Formula; Space group; Functional; E_form [eV per atom]
Ge3SeTe2; No. 15; DFT-PBEsol; -0.12